Calculations on a surface Mo atom (bonded to O and 10 Mo, and to N and C of the adsorbate; 1.1 Å below the adsorbate-free surface's top heavy atom) beside reacted imidazole (split into C3H3N2 (on Mo) and H (on Mo)) on half-monolayer (2×1) phase of O in triply coordinated sites on Mo(110) (surface concentration Γ = 0.89 nm⁻²) with RPBE ΔSCF on r²SCAN+rVV10 geometries (remark: its lab check passed, but had no case like this; other products may be lower) yield a core-level Mo 3d5/2 binding energy (from the Fermi level, calibrated to one measured line) of 228.19 eV and a core-level Mo 3d5/2 binding-energy shift (relative to the substrate's own line) of 0.29 eV.